Calculated properties

decomposition of adsorbed CHCCHCHCHC to adsorbed CHCCH and adsorbed CHCHC on N/Ti-terminated TiN(100)
functional: RPBE//rev-vdW-DF2
remark: not checked against measurements
reaction energy (each species adsorbed separately): 0.98 eV

amorphous ZnSnO3, reaction Zn-O + H2 → Zn-H + H-O of one molecule with one Zn-O bond, at one 1.88 Å bond picked for a low product, with the attacked Zn bonded to 4 O, and the leaving O to 3 Zn at angles of 97° and 101° to the bond
functional: rev-vdW-DF2 on r²SCAN+rVV10 geometries
remark: the same calculation in r2SCAN+rVV10 missed its lab check on reaction energies; a learned potential made the glass; other bonds change too; the search is unsure in glasses with a metal; reducing the cations instead may be far more favourable; the molecule falls apart with no barrier
reaction energy (from the free gas and the empty glass, negative if favourable): 0.38 eV

H-covered Si(111) surface, apart from the reacting sites, reaction F* + H* → HF(g) (recombinative desorption) at two neighbouring top atoms (Si-F and Ge-H), 1.15 nm² slab cell
functional: rev-vdW-DF2//r²SCAN+rVV10
remark: not checked against measurements; a state with two lone dangling bonds may have a lower, spin-polarized form
reaction energy (to the separated products): 2.96 eV

reaction Ni(acac)2* → Ni(acac)* + acac* on Al-terminated Ni2Al3(10-11), acac: acetylacetonate
functional: r²SCAN+rVV10//rev-vdW-DF2
remark: this method puts whole depositions too far uphill
reaction energy (each species adsorbed separately): -1.44 eV

β2(2×4) reconstruction of otherwise bare GaAs(001), reaction Ga(C2H5)2* → GaC2H5* + H* + C2H4(g) (β-hydride elimination; the group's β H atom goes to a surface As atom that is two bonds from its site) at a threefold atom at the trench's edge and the dimer atom that it bears (Ga-H and As-Ga(C2H5)2), 2.55 nm² slab cell
functional: HSE06-D3(BJ)//r²SCAN+rVV10
remark: not checked against measurements; the initial surface has a lower form
reaction energy (to the separated products): 2.27 eV
reaction energy (to the adsorbed products, before desorption): 1.76 eV

the reaction Rh(acac)(cod)* → Rh(cod)* + acac* on Rh(211), acac: acetylacetonate, cod: 1,5-cyclooctadiene
functional: RPBE//rev-vdW-DF2
remark: this method puts whole depositions too far uphill
reaction energy (each species adsorbed separately): -1.26 eV

stepped 4H-SiC(0001) surface with bilayer steps, H-terminated except at the reaction site, reaction CH3* + H* → CH2* + H2(g) (elimination from an adsorbed fragment; the group's H leaves with the other site's H) at two neighbouring atoms of a step's edge (C-CH3 and C-H), 2.62 nm² slab cell
functional: HSE06-D3(BJ)//r²SCAN+rVV10
remark: not checked against measurements
reaction energy (to the separated products): 4.13 eV
reaction energy (to the adsorbed products, before desorption): 4.02 eV
desorption energy of the gaseous product: 0.10 eV

the reaction CF3C(O)CC(CF3)O* → CF2C(O)CC(CF3)O* + F* on Al/Cu-terminated θ-CuAl2(101)
functional: rev-vdW-DF2
remark: not checked against measurements
reaction energy (each species adsorbed separately): -1.38 eV